Calculated properties

orthorhombic Zr₆Ta₃Ir₂Rh intermetallic (Cmmm), +2.25% equibiaxial strain in (100) | PBEsol | lowest optical-branch frequency at the BZ center (negative for an imaginary mode): 44.24 cm⁻¹